Within harmonic transition-state theory on rev-vdW-DF2, the reaction SiHCl3* → SiCl3* + H* on Ru/Si-terminated CsCl-type RuSi(110) precovered with 2.1 tmm per nm² (0.97 nm² cell, tmm: trimethylenemethane) (remark: this method missed its lab check on clean surfaces' barriers; it may split as it lands; a lower path may have been missed; may be too fast, as any rise to the separated fragments isn't counted) is found to have a log10(k_f/s⁻¹) at 200 °C of 11.0, a log10(k_f/s⁻¹) at 300 °C of 11.1 and a log10(k_f/s⁻¹) at 400 °C of 11.3.